Relaxed structures from a DFT study of Al on Si's site near the interface of SiO2 on the polar faces of 4H-SiC

They can include metastable forms and reference structures, such as a clean host or a free molecule. Learned potentials proposed many of the starting structures, and made any amorphous part.

A periodic cell (AlC91H8O63Si119, net moment 1 μB), relaxed in HSE06:
282
Lattice="11.0972 0 0 -0.4268 11.089 0 -0.8096 0.6209 25.9901" pbc="T T T"
C 4.044 4.619 0.51
C 3.158 7.629 0.63
C 7.958 1.056 0.748
C 4.933 1.632 0.659
C 0.96 5.286 0.718
C 9.303 5.946 0.747
C 6.087 6.833 0.684
C 8.301 9.115 0.682
C 10.868 0.118 0.774
C 1.888 2.38 0.775
C 10.019 3.028 0.792
C 7.018 3.889 0.786
C 0.186 8.308 0.813
C 5.31 9.815 0.792
C 2.324 10.565 0.772
Si 3.625 2.893 1.245
Si 2.761 5.859 1.184
Si 5.722 5.136 1.301
Si 4.878 8.078 1.337
Si 7.042 10.331 1.282
Si 1.464 0.663 1.394
Si 6.59 2.175 1.366
Si 0.602 3.566 1.401
Si 8.726 4.268 1.403
Al 7.825 7.369 1.38
Si 1.901 8.829 1.355
Si 9.973 9.518 1.387
Si 4.042 11.04 1.374
Si 9.634 1.347 1.51
Si -0.198 6.627 1.464
C 2.752 5.843 3.13
C 6.595 2.149 3.248
C 3.622 2.896 3.17
C 5.729 5.109 3.204
C 4.882 8.07 3.225
C 1.909 8.806 3.24
C 7.037 10.309 3.204
C 1.472 0.667 3.271
C 9.605 1.384 3.342
C 0.62 3.609 3.271
C 8.737 4.353 3.267
C -0.221 6.574 3.3
C 7.891 7.31 3.328
C 10.002 9.521 3.27
C 4.039 11.034 3.251
Si 2.345 4.124 3.827
Si 4.455 6.341 3.83
Si 6.175 0.424 3.871
Si 3.189 1.177 3.865
Si 0.213 1.892 3.929
Si 8.3 2.628 3.899
Si 5.311 3.388 3.851
Si 10.445 4.842 3.897
Si 7.44 5.598 3.873
Si 1.504 7.074 3.861
Si 9.577 7.808 3.916
Si 6.602 8.563 3.853
Si 3.614 9.304 3.873
Si 0.619 10.026 3.889
Si 8.727 10.746 3.91
C 5.314 3.378 5.75
C 2.346 4.124 5.736
C 4.457 6.341 5.734
C 6.172 0.415 5.761
C 3.187 1.171 5.765
C 0.203 1.896 5.801
C 8.3 2.629 5.777
C 10.444 4.849 5.774
C 7.442 5.583 5.764
C 1.498 7.071 5.752
C 9.598 7.809 5.793
C 6.588 8.568 5.753
C 3.61 9.303 5.765
C 0.625 10.029 5.781
C 8.727 10.751 5.789
Si 1.485 0.667 6.408
Si 9.581 1.392 6.391
Si 6.587 2.136 6.382
Si 3.615 2.891 6.391
Si 0.642 3.628 6.384
Si 8.729 4.357 6.382
Si 5.731 5.107 6.369
Si 2.767 5.842 6.387
Si -0.211 6.578 6.381
Si 7.868 7.324 6.364
Si 4.886 8.066 6.378
Si 1.911 8.798 6.394
Si 10.016 9.531 6.41
Si 7.016 10.276 6.405
Si 4.04 11.025 6.395
C 5.727 5.111 8.249
C 7.864 7.332 8.241
C 1.482 0.67 8.296
C 9.58 1.391 8.261
C 6.583 2.126 8.263
C 3.616 2.886 8.288
C 0.648 3.628 8.26
C 8.735 4.355 8.257
C 2.762 5.841 8.283
C -0.207 6.58 8.253
C 4.887 8.063 8.271
C 1.91 8.796 8.283
C 10.015 9.537 8.291
C 7.017 10.281 8.294
C 4.037 11.021 8.29
Si 6.994 3.858 8.839
Si 9.165 6.115 8.828
Si 7.877 0.919 8.92
Si 4.885 1.652 8.942
Si 1.913 2.401 8.927
Si 10.044 3.105 8.853
Si 4.036 4.608 8.921
Si 1.056 5.345 8.915
Si 6.167 6.831 8.892
Si 3.191 7.565 8.92
Si 0.201 8.3 8.905
Si 8.299 9.046 8.907
Si 5.311 9.784 8.925
Si 2.334 10.523 8.918
Si -0.661 11.267 8.913
C 10.056 3.093 10.711
C 6.984 3.848 10.687
C 9.164 6.121 10.674
C 7.88 0.923 10.827
C 1.91 2.41 10.831
C 4.04 4.609 10.825
C 1.054 5.341 10.822
C 6.167 6.83 10.787
C 3.194 7.567 10.823
C 0.196 8.294 10.793
C 8.297 9.045 10.799
C 5.31 9.784 10.827
C 2.329 10.524 10.804
C -0.667 11.275 10.801
C 4.881 1.651 10.869
Si 8.734 4.354 11.092
Si 1.474 0.675 11.408
Si 5.773 5.093 11.389
Si -0.256 6.56 11.398
Si 7.884 7.299 11.389
Si 1.898 8.799 11.419
Si 10.015 9.542 11.396
Si 7.022 10.28 11.44
Si 9.589 1.426 11.456
Si 6.607 2.165 11.452
Si 3.602 2.901 11.501
Si 0.605 3.621 11.458
Si 2.766 5.843 11.455
Si 4.903 8.06 11.465
Si 4.023 10.998 11.48
C 8.74 4.337 12.815
C 1.477 0.677 13.264
C 5.819 5.081 13.268
C -0.284 6.53 13.297
C 7.902 7.268 13.282
C 1.879 8.795 13.291
C 10.017 9.557 13.263
C 7.021 10.279 13.327
C 9.583 1.452 13.429
C 6.621 2.178 13.382
C 0.564 3.625 13.409
C 2.785 5.858 13.358
C 4.92 8.055 13.405
C 4.02 10.979 13.402
C 3.583 2.921 13.461
Si 10.194 4.791 13.843
Si 7.64 5.435 13.79
Si 9.597 7.813 13.845
Si 8.357 2.881 13.873
Si 4.556 6.297 13.92
Si 1.422 7.071 13.893
Si 0.618 10.045 13.881
Si 8.73 10.774 13.927
Si 6.17 0.429 13.963
Si 3.162 1.147 13.96
Si 0.225 1.872 13.99
Si 5.349 3.415 13.959
Si 2.246 4.196 14.04
Si 6.665 8.525 13.958
Si 3.556 9.214 14.031
C 8.721 4.405 15.131
H 1.261 7.143 15.34
O 4.791 6.162 15.548
O 9.54 7.943 15.475
O 0.669 10.213 15.525
O 6.063 0.44 15.579
O 2.951 1.027 15.589
O 0.426 1.657 15.65
O 5.511 3.63 15.589
O 6.993 8.561 15.588
O 3.323 8.939 15.648
O 8.736 10.512 15.557
O 1.989 4.485 15.656
Si 8.488 9.003 16.121
Si 1.527 0.543 16.212
H 8.704 4.445 16.215
Si 5.181 4.915 16.515
Si 6.214 0.753 17.14
H 10.395 1.768 17.079
Si 2.395 5.137 17.09
O 2.437 6.751 17.085
Si 3.069 8.247 17.106
O 7.447 1.776 17.318
O 3.874 4.573 17.4
O 4.883 1.475 17.729
O 6.262 5.278 17.652
O 8.746 8.949 17.689
O 4.524 8.19 17.791
O 1.216 11.494 17.813
O 10.015 1.557 17.941
O 6.053 10.413 17.866
O 2.071 9.097 18.056
O 1.502 4.594 18.324
Si 8.603 2.161 18.376
O 8.705 3.784 18.503
Si 5.564 9.074 18.637
O 8.935 6.484 18.704
Si 8.378 7.991 18.931
Si 1.467 10.319 18.927
O 6.768 8.078 19.039
Si 4.543 2.222 19.129
Si 5.865 5.041 19.245
O 2.981 2.606 19.264
O 5.467 3.49 19.414
Si 8.682 5.076 19.477
Si 1.88 3.712 19.642
O 0.057 10.018 19.645
H 4.819 5.942 19.718
O 8.172 1.466 19.772
O 4.847 9.555 19.987
O 7.209 5.23 20.128
O 0.525 3.012 20.184
O 2.496 10.662 20.15
O 4.951 1.162 20.265
O 9.037 8.595 20.26
O 9.776 4.856 20.639
Si 4.044 10.77 20.658
Si 10.082 9.692 20.806
O 2.437 4.65 20.871
Si 8.668 1.168 21.272
Si -0.521 3.603 21.281
O 9.242 10.981 21.302
O 9.538 2.464 21.728
O 1.075 6.701 21.751
O -0.242 9.012 22.058
O 7.34 0.947 22.192
Si 1.661 5.244 22.168
O 4.5 10.696 22.209
O 0.404 4.231 22.479
Si 0.215 7.641 22.746
Si 5.617 11.529 23.05
O 9.994 6.776 23.196
O 2.526 5.484 23.512
O 5.227 1.564 23.847
O 1.149 7.928 24.038
O 8.86 4.428 24.102
O 4.125 3.697 24.241
O 9.758 2.011 24.325
O 5.069 5.994 24.303
O 3.933 8.19 24.254
O 6.696 8.23 24.342
O 8.722 10.369 24.323
O 6.162 10.628 24.257
O 2.629 1.588 24.384
Si 9.637 5.826 24.432
O 2.388 10.123 24.35
O 0.009 11.241 24.35
Si 3.68 5.171 24.613
Si 4.084 2.202 24.764
Si 5.304 7.513 24.838
Si 2.447 8.568 24.768
Si 7.319 9.69 24.848
Si 1.506 11.326 24.922
Si 9.638 11.611 24.9
Si 8.801 3.092 25.063
O -0.083 5.688 25.311
O 7.446 2.136 25.356
O 8.61 6.696 25.378
H 0.997 3.006 25.671
H 6.242 4.491 25.682
H -0.64 8.874 25.709
H 4.475 10.449 25.689

A periodic cell (AlC91H8O63Si119, charge -1), relaxed in HSE06:
282
Lattice="11.0972 0 0 -0.4268 11.089 0 -0.8096 0.6209 25.9901" pbc="T T T"
C 4.059 4.616 0.514
C 3.153 7.63 0.637
C 4.938 1.632 0.662
C 0.998 5.293 0.737
C 6.068 6.845 0.69
C 8.286 9.117 0.692
C 10.864 0.11 0.782
C 7.958 1.06 0.756
C 1.892 2.375 0.78
C 10.025 3.029 0.806
C 7.033 3.897 0.794
C 9.245 6.006 0.795
C 0.174 8.286 0.823
C 5.306 9.818 0.798
C 2.319 10.559 0.778
Si 3.628 2.895 1.242
Si 2.764 5.849 1.175
Si 5.734 5.142 1.296
Si 4.873 8.078 1.336
Si 7.043 10.331 1.281
Si 1.46 0.66 1.394
Si 6.6 2.187 1.365
Si 0.611 3.576 1.396
Si 8.752 4.319 1.388
Si -0.223 6.566 1.437
Al 7.858 7.313 1.352
Si 1.883 8.815 1.352
Si 9.965 9.499 1.383
Si 4.038 11.04 1.373
Si 9.637 1.354 1.51
C 2.754 5.843 3.134
C 3.622 2.897 3.173
C 5.729 5.112 3.208
C 4.877 8.074 3.23
C 1.904 8.805 3.243
C 7.032 10.313 3.209
C 1.47 0.666 3.275
C 9.603 1.384 3.348
C 6.593 2.153 3.252
C 0.621 3.607 3.277
C 8.737 4.358 3.271
C -0.222 6.569 3.3
C 7.874 7.322 3.337
C 9.997 9.519 3.274
C 4.035 11.036 3.254
Si 5.312 3.392 3.847
Si 2.343 4.126 3.823
Si 4.453 6.343 3.826
Si 6.6 8.563 3.849
Si 6.174 0.427 3.867
Si 3.186 1.178 3.861
Si 0.21 1.894 3.926
Si 8.3 2.637 3.891
Si 10.442 4.845 3.893
Si 7.442 5.607 3.866
Si 1.494 7.069 3.851
Si 9.569 7.799 3.901
Si 3.608 9.303 3.868
Si 0.613 10.022 3.883
Si 8.723 10.745 3.905
C 2.345 4.125 5.739
C 4.456 6.343 5.737
C 6.169 0.418 5.763
C 3.184 1.173 5.767
C 0.202 1.896 5.803
C 8.298 2.629 5.778
C 5.312 3.38 5.752
C 10.443 4.848 5.779
C 7.44 5.584 5.767
C 1.496 7.072 5.753
C 9.596 7.808 5.792
C 6.582 8.572 5.758
C 3.606 9.305 5.767
C 0.622 10.029 5.783
C 8.723 10.752 5.791
Si 1.482 0.667 6.403
Si 9.578 1.392 6.385
Si 6.586 2.138 6.376
Si 3.614 2.893 6.386
Si 0.64 3.629 6.379
Si 8.727 4.359 6.376
Si 5.731 5.11 6.364
Si 2.765 5.844 6.381
Si -0.213 6.578 6.373
Si 7.864 7.327 6.355
Si 4.884 8.069 6.374
Si 1.907 8.797 6.388
Si 10.012 9.529 6.403
Si 7.012 10.277 6.4
Si 4.037 11.026 6.389
C 7.862 7.333 8.241
C 1.48 0.67 8.297
C 9.578 1.391 8.262
C 6.582 2.127 8.264
C 3.614 2.886 8.289
C 0.647 3.628 8.262
C 8.733 4.356 8.259
C 5.725 5.112 8.251
C 2.76 5.841 8.284
C -0.209 6.58 8.254
C 4.884 8.064 8.273
C 1.907 8.797 8.284
C 10.012 9.537 8.291
C 7.014 10.283 8.296
C 4.035 11.021 8.291
Si 10.042 3.105 8.848
Si 6.992 3.859 8.835
Si 9.163 6.116 8.823
Si 7.875 0.919 8.915
Si 4.883 1.652 8.938
Si 1.911 2.401 8.923
Si 4.034 4.609 8.917
Si 1.054 5.346 8.91
Si 6.165 6.832 8.886
Si 3.188 7.566 8.916
Si 0.198 8.301 8.9
Si 8.296 9.046 8.902
Si 5.309 9.784 8.921
Si 2.332 10.523 8.914
Si -0.664 11.267 8.908
C 10.054 3.093 10.711
C 6.983 3.848 10.687
C 9.163 6.121 10.674
C 7.879 0.924 10.828
C 1.909 2.409 10.831
C 4.038 4.609 10.826
C 1.053 5.341 10.822
C 6.165 6.831 10.786
C 3.192 7.567 10.824
C 0.194 8.295 10.793
C 8.295 9.045 10.799
C 5.309 9.785 10.828
C 2.328 10.524 10.805
C -0.668 11.275 10.801
C 4.88 1.651 10.87
Si 8.733 4.354 11.088
Si 1.472 0.675 11.405
Si 6.606 2.165 11.448
Si 5.771 5.093 11.385
Si -0.257 6.56 11.393
Si 7.882 7.299 11.384
Si 1.897 8.799 11.416
Si 10.013 9.542 11.392
Si 7.02 10.28 11.436
Si 9.588 1.426 11.451
Si 3.601 2.901 11.498
Si 0.604 3.621 11.454
Si 2.764 5.843 11.451
Si 4.901 8.06 11.46
Si 4.022 10.998 11.477
C 8.739 4.337 12.812
C 1.476 0.677 13.264
C 5.818 5.081 13.267
C -0.285 6.53 13.296
C 7.901 7.267 13.281
C 1.877 8.795 13.291
C 10.016 9.556 13.262
C 7.02 10.279 13.326
C 9.582 1.452 13.43
C 6.62 2.177 13.381
C 0.563 3.625 13.409
C 2.784 5.858 13.357
C 4.919 8.055 13.404
C 4.019 10.979 13.402
C 3.582 2.921 13.462
Si 10.193 4.791 13.84
Si 7.638 5.435 13.787
Si 9.595 7.812 13.841
Si 8.356 2.881 13.87
Si 4.555 6.297 13.917
Si 1.42 7.07 13.89
Si 0.617 10.045 13.879
Si 8.729 10.773 13.925
Si 6.17 0.429 13.961
Si 3.16 1.146 13.959
Si 0.224 1.872 13.989
Si 5.348 3.415 13.957
Si 2.245 4.196 14.038
Si 6.664 8.525 13.955
Si 3.555 9.214 14.029
C 8.72 4.406 15.129
H 1.26 7.142 15.338
O 4.793 6.163 15.546
O 9.539 7.941 15.472
O 0.667 10.212 15.524
O 6.066 0.44 15.578
O 2.95 1.024 15.589
O 0.427 1.656 15.65
O 5.511 3.631 15.588
O 6.991 8.559 15.586
O 3.322 8.94 15.648
O 8.735 10.509 15.556
O 1.989 4.484 15.655
Si 8.486 8.999 16.119
Si 1.526 0.541 16.214
H 8.702 4.446 16.214
Si 5.182 4.915 16.513
Si 6.216 0.751 17.14
H 10.395 1.772 17.072
Si 2.396 5.137 17.089
O 2.439 6.751 17.083
Si 3.07 8.247 17.106
O 7.45 1.772 17.321
O 3.876 4.574 17.398
O 6.265 5.279 17.649
O 4.883 1.472 17.726
O 8.746 8.942 17.686
O 4.526 8.189 17.789
O 1.217 11.488 17.813
O 10.017 1.556 17.933
O 6.055 10.41 17.863
O 2.073 9.095 18.058
O 1.504 4.594 18.322
Si 8.607 2.157 18.381
O 8.707 3.78 18.502
Si 5.565 9.072 18.638
O 8.936 6.479 18.704
Si 8.38 7.987 18.931
Si 1.469 10.317 18.934
O 6.77 8.074 19.035
Si 4.543 2.219 19.127
Si 5.87 5.037 19.244
O 2.983 2.607 19.257
O 5.472 3.486 19.404
Si 8.689 5.071 19.481
Si 1.883 3.714 19.646
O 0.06 10.013 19.648
H 4.823 5.937 19.716
O 8.181 1.458 19.773
O 4.846 9.554 19.983
O 7.213 5.225 20.126
O 0.527 3.01 20.175
O 2.502 10.661 20.151
O 4.952 1.159 20.261
O 9.038 8.594 20.256
O 9.784 4.849 20.635
Si 4.05 10.768 20.667
Si 10.087 9.682 20.817
O 2.444 4.651 20.867
Si 8.674 1.163 21.279
Si -0.51 3.598 21.287
O 9.246 10.974 21.3
O 9.547 2.458 21.722
O 1.081 6.696 21.75
O -0.238 8.995 22.057
O 7.34 0.946 22.185
Si 1.671 5.244 22.175
O 4.514 10.694 22.209
O 0.426 4.214 22.472
Si 0.211 7.621 22.76
Si 5.623 11.535 23.064
O 10.007 6.75 23.198
O 2.54 5.483 23.509
O 5.22 1.576 23.831
O 1.151 7.922 24.04
O 8.869 4.435 24.119
O 4.121 3.697 24.239
O 9.75 2.01 24.331
O 5.07 5.999 24.305
O 3.919 8.185 24.252
O 6.66 8.259 24.326
O 8.718 10.37 24.326
O 6.171 10.656 24.275
O 2.631 1.582 24.388
O 2.376 10.12 24.35
O 0.004 11.25 24.353
Si 9.621 5.855 24.486
Si 3.688 5.173 24.623
Si 4.084 2.204 24.77
Si 2.441 8.566 24.78
Si 5.295 7.519 24.851
Si 7.315 9.689 24.865
Si 1.499 11.324 24.93
Si 9.63 11.612 24.91
Si 8.808 3.107 25.077
O -0.071 5.654 25.312
O 8.583 6.744 25.34
O 7.447 2.145 25.363
H 0.997 3.005 25.677
H 6.253 4.503 25.69
H -0.656 8.861 25.719
H 4.47 10.45 25.695

A periodic cell (C91H8O63Si120), relaxed in r2SCAN:
282
Lattice="11.0972 0 0 -0.4268 11.089 0 -0.8096 0.6209 25.9901" pbc="T T T"
O 8.538 6.554 0.229
C 9.623 5.693 0.427
C 4.131 4.627 0.508
C 4.975 1.649 0.635
C 3.159 7.627 0.636
C 1.143 5.208 0.75
C 6.06 6.924 0.695
C 8.237 9.126 0.698
C 10.885 0.057 0.752
C 7.985 1.065 0.751
C 1.952 2.335 0.762
C 10.124 2.925 0.8
C 7.122 3.929 0.759
C 0.177 8.247 0.788
C 5.301 9.839 0.788
C 2.336 10.543 0.754
Si 3.673 2.895 1.231
Si 2.845 5.833 1.188
Si 6.636 2.211 1.341
Si 8.884 4.211 1.328
Si 5.795 5.152 1.279
Si 7.707 7.469 1.29
Si 4.828 8.122 1.342
Si 1.889 8.808 1.339
Si 7.019 10.381 1.279
Si 1.486 0.632 1.376
Si 0.691 3.516 1.404
Si -0.086 6.494 1.361
Si 9.98 9.466 1.368
Si 4.045 11.06 1.357
Si 9.681 1.295 1.503
C 2.792 5.835 3.134
C 6.621 2.155 3.228
C 3.652 2.893 3.161
C 8.788 4.342 3.213
C 5.761 5.111 3.179
C -0.195 6.543 3.231
C 7.901 7.31 3.16
C 4.887 8.079 3.221
C 1.918 8.797 3.226
C 10.015 9.507 3.247
C 7.044 10.318 3.196
C 4.051 11.039 3.238
C 1.49 0.652 3.258
C 9.63 1.362 3.335
C 0.661 3.583 3.273
Si 5.339 3.388 3.836
Si 2.377 4.116 3.825
Si 7.478 5.581 3.805
Si 4.482 6.34 3.824
Si 1.52 7.059 3.834
Si 9.609 7.783 3.841
Si 6.606 8.572 3.82
Si 6.186 0.434 3.861
Si 3.205 1.175 3.856
Si 0.236 1.875 3.925
Si 8.331 2.624 3.871
Si 10.483 4.825 3.872
Si 3.618 9.309 3.866
Si 0.634 10.014 3.875
Si 8.742 10.735 3.9
C 5.337 3.377 5.738
C 2.369 4.117 5.735
C 7.473 5.588 5.712
C 4.48 6.338 5.726
C 1.512 7.064 5.734
C 9.606 7.791 5.737
C 6.614 8.555 5.721
C 6.188 0.414 5.753
C 3.203 1.168 5.759
C 0.223 1.885 5.797
C 8.322 2.626 5.756
C 10.47 4.839 5.754
C 3.625 9.3 5.759
C 0.639 10.02 5.77
C 8.743 10.743 5.778
Si 5.759 5.106 6.35
Si 7.89 7.315 6.345
Si 1.502 0.659 6.404
Si 9.6 1.386 6.383
Si 6.609 2.134 6.373
Si 3.637 2.887 6.386
Si 0.663 3.619 6.377
Si 8.753 4.355 6.358
Si 2.786 5.838 6.377
Si -0.196 6.568 6.359
Si 4.906 8.061 6.365
Si 1.925 8.789 6.385
Si 10.029 9.517 6.389
Si 7.034 10.27 6.391
Si 4.055 11.022 6.392
C 8.75 4.353 8.24
C 5.75 5.108 8.237
C -0.195 6.576 8.239
C 7.882 7.326 8.226
C 1.498 0.663 8.293
C 9.594 1.385 8.256
C 6.601 2.123 8.258
C 3.634 2.881 8.286
C 0.663 3.623 8.257
C 2.779 5.838 8.277
C 4.906 8.06 8.263
C 1.925 8.79 8.277
C 10.028 9.525 8.276
C 7.031 10.273 8.284
C 4.053 11.017 8.289
Si 10.057 3.102 8.85
Si 7.013 3.854 8.837
Si 9.181 6.108 8.824
Si 7.891 0.912 8.916
Si 4.902 1.648 8.942
Si 1.929 2.396 8.926
Si 4.054 4.605 8.916
Si 1.071 5.342 8.909
Si 6.184 6.827 8.886
Si 3.207 7.561 8.917
Si 0.215 8.294 8.9
Si 8.313 9.039 8.901
Si 5.326 9.779 8.924
Si 2.349 10.517 8.919
Si -0.647 11.259 8.907
C 10.065 3.091 10.713
C 7 3.845 10.69
C 9.176 6.115 10.675
C 7.892 0.918 10.828
C 1.922 2.404 10.834
C 4.054 4.605 10.827
C 1.066 5.339 10.821
C 6.181 6.826 10.787
C 3.208 7.564 10.825
C 0.208 8.291 10.793
C 8.309 9.041 10.799
C 5.323 9.78 10.831
C 2.341 10.519 10.808
C -0.654 11.269 10.801
C 4.895 1.646 10.873
Si 8.747 4.351 11.11
Si 1.486 0.67 11.418
Si 5.786 5.089 11.396
Si -0.244 6.557 11.403
Si 7.896 7.295 11.395
Si 1.91 8.794 11.426
Si 10.027 9.538 11.402
Si 7.033 10.276 11.449
Si 9.601 1.421 11.457
Si 6.62 2.16 11.457
Si 3.615 2.896 11.508
Si 0.618 3.617 11.462
Si 2.779 5.839 11.46
Si 4.915 8.056 11.471
Si 4.035 10.994 11.488
C 8.75 4.336 12.835
C 1.487 0.672 13.277
C 5.826 5.077 13.28
C -0.275 6.53 13.306
C 7.911 7.268 13.294
C 1.888 8.792 13.302
C 10.026 9.555 13.273
C 7.029 10.278 13.341
C 9.595 1.449 13.438
C 6.631 2.174 13.392
C 0.576 3.621 13.418
C 2.794 5.854 13.368
C 4.929 8.051 13.417
C 4.028 10.976 13.412
C 3.593 2.915 13.476
Si 7.647 5.435 13.81
Si 8.367 2.876 13.893
Si 10.207 4.789 13.863
Si 4.564 6.294 13.935
Si 1.431 7.068 13.906
Si 9.606 7.812 13.86
Si 0.626 10.04 13.897
Si 8.739 10.775 13.941
Si 6.175 0.428 13.979
Si 3.17 1.141 13.982
Si 0.235 1.869 14.004
Si 5.358 3.409 13.975
Si 6.672 8.524 13.977
Si 3.564 9.212 14.045
Si 2.256 4.191 14.054
C 8.731 4.404 15.161
H 1.268 7.142 15.353
O 9.548 7.946 15.492
O 0.672 10.204 15.546
O 6.043 0.452 15.596
O 2.956 1.015 15.616
O 5.518 3.621 15.608
O 4.795 6.158 15.567
O 6.998 8.564 15.611
O 8.745 10.52 15.575
O 0.433 1.654 15.668
O 1.996 4.476 15.671
O 3.325 8.942 15.664
Si 8.498 9.009 16.145
Si 1.527 0.534 16.244
H 8.711 4.446 16.247
Si 5.187 4.908 16.536
H 10.385 1.762 17.088
Si 2.399 5.127 17.11
O 2.447 6.743 17.104
Si 3.07 8.245 17.124
Si 6.197 0.771 17.16
O 7.422 1.813 17.323
O 3.879 4.558 17.422
O 6.274 5.282 17.667
O 8.767 8.961 17.713
O 4.859 1.476 17.769
O 4.529 8.192 17.802
O 9.994 1.533 17.943
O 6.063 10.425 17.872
O 1.195 11.484 17.85
O 2.068 9.091 18.078
O 1.491 4.589 18.337
Si 8.59 2.162 18.386
O 8.724 3.781 18.547
Si 5.573 9.08 18.641
O 8.955 6.483 18.714
Si 8.386 7.988 18.943
O 6.773 8.069 19.028
Si 1.461 10.306 18.967
Si 4.543 2.236 19.175
Si 5.882 5.048 19.265
O 2.99 2.655 19.35
O 5.499 3.49 19.434
Si 8.702 5.085 19.511
Si 1.853 3.745 19.69
H 4.824 5.939 19.73
O 0.076 9.973 19.726
O 8.143 1.44 19.765
O 4.864 9.563 19.997
O 0.505 3.012 20.214
O 7.223 5.252 20.151
O 2.506 10.665 20.172
O 4.957 1.171 20.31
O 9.016 8.587 20.29
O 9.788 4.879 20.686
Si 4.054 10.768 20.681
O 2.334 4.746 20.906
Si 10.059 9.674 20.864
Si 8.647 1.163 21.269
Si -0.54 3.597 21.323
O 9.238 10.993 21.313
O 9.482 2.478 21.727
O 0.805 6.657 21.919
O 7.328 0.928 22.193
O -0.37 9.001 22.179
O 4.5 10.672 22.237
Si 1.563 5.261 22.25
O 0.383 4.157 22.555
Si 0.036 7.647 22.941
Si 5.604 11.545 23.058
O 2.522 5.556 23.523
O 9.815 6.929 23.618
O 5.221 1.621 23.797
O 1.093 7.956 24.128
O 4.078 3.719 24.2
O 8.855 4.463 24.195
O 3.899 8.155 24.238
O 6.633 8.303 24.235
O 9.781 1.989 24.292
O 5.099 6.003 24.319
O 2.417 10.12 24.336
O 8.707 10.355 24.325
O 6.146 10.713 24.318
O 0.02 11.203 24.325
O 2.632 1.583 24.374
Si 3.687 5.199 24.604
Si 4.081 2.227 24.739
Si 9.638 5.801 24.784
Si 5.301 7.541 24.809
Si 2.433 8.567 24.781
Si 7.287 9.709 24.829
Si 1.516 11.313 24.903
Si 9.652 11.589 24.876
Si 8.845 3.071 25.064
O 7.472 2.131 25.34
O 0.09 5.524 25.31
H 1.038 2.988 25.66
H 6.311 4.523 25.654
H -0.64 8.859 25.682
H 4.463 10.464 25.685
